crystal	system	functional	remark	iridium 4f7/2 electron binding energy below the Fermi level after calibration against a single experimental peak [eV]	binding energy offset of the iridium 4f7/2 photoemission peak from the substrate's own peak [eV]	initial-state contribution to the substrate-referenced iridium 4f7/2 binding-energy shift [eV]	Ir 4f7/2 core-level shift from the substrate line (final-state part only) [eV]
Ir(111)-(2×2) with 0.25 ML of O in fcc sites	surface Ir atom (bonded to 2 H and 9 Ir; 1.1 Å below the adsorbate-free surface's top heavy atom) beside reacted H2 (split into 2 × H (on Ir)), θ = 0.98 nm⁻²	r2SCAN ΔSCF on r2SCAN+rVV10 geometries	other products may be lower	60.51	-0.30	-0.56	0.26